First-principles data

AMSET without the carriers' screening of phonons (r2SCAN's bands fitted to HSE06's, with spin-orbit coupling) run on SiTe (Cmc21) finished: relative contribution of polar optical phonons to electron scattering in the pure crystal at 300 K = 79 %, n-type power factor anisotropy at 300 K (AMSET, best-axis peak over worst-axis value at the same doping) = 3.1, maximum n-type power factor along the best axis at 300 K (AMSET) = 24.1 μW/(cm K²), AMSET n-type conductivity at 300 K for n = 10¹⁹ cm⁻³ = 238 S/cm, μe (n = 10¹⁹ cm⁻³, 300 K, AMSET) = 149 cm²/(V s)